| compound | system | method | remark | ¹⁷O C_Q [MHz] | asymmetry parameter of the nuclear quadrupole interaction |
|---|---|---|---|---|---|
| amorphous InGaZnO_x (In/Ga/Zn molar ratio 1/4/1) | O atom (bonded to 2 In and 1 Zn; to 2 In, 1 Ga and 1 Zn without the defect; 3.10 Å from the defect) at interstitial H (charge -1; as a hydroxyl; nearest metals Ga at 2.4 Å, Ga at 2.4 Å, Ga at 2.5 Å, In at 2.7 Å and In at 2.9 Å) | r2SCAN meta-GGA | such values missed their lab check; a learned potential made the glass; metals trap two of the electrons, and in HSE06 such forms are almost never as stable as charge +1; includes a lasting rearrangement of the glass | 4.88 | 0.30 |